Compound  Space group  System  Functional  Remark  ⁶¹Ni quadrupole coupling constant [MHz]
4H-SiC  P63mc  Ni on Si's site, 4H polytype, charge -2, spin 1, on the hexagonal site of Si, about C3v symmetry, nucleus: Ni with 4 C at 2.01 to 2.03 Å, part of the defect and with the most spin  PBEsol on HSE06 geometries  not checked against measurements  -45.2